formula  symmetry  system  method  remark  result
CaNiO₆Si₂  C2/c  uniaxial ε_[001] = +2%, ε⊥ = 0  DFT (r2SCAN)  -  largest spin moment on one atom 1.717 μB
monoclinic hafnium oxide  -  -  optB88-vdW  -  electron effective mass 1.26 m_e
cesium manganese iodide (CsMnI₃)  P6₃/mmc  +2% (0001) biaxial strain  DFT (r2SCAN)  -  strain normal to the (0001) plane -0.542 %
S₃SeSn₂  P3m1  -  DFT (LDA)  doubtful: it includes the strain energy of another functional's geometry  formation energy -0.46 eV/atom
MoCrSi2  P21  -  TPSS  -  density of states within about 0.2 eV of the Fermi level 0.877 states/eV per atom
TaVSe5  Pm  at 4 GPa  DFT-PBE  -  density 6.450 g/cm³; mean distance to the nearest neighbour 2.422 Å; shortest distance from V to its first shell of neighbours 2.355 Å; longest distance from V to its first shell of neighbours 2.874 Å; change in volume -14.40 %
Ga₄InP₅  Imm2  -  DFT (LDA)  -  volume 20.7 Å³/atom
As₂CuGaRb  P4̄m2  -  DFT-PBE  doubtful: it includes the strain energy of another functional's geometry  formation energy -0.17 eV/atom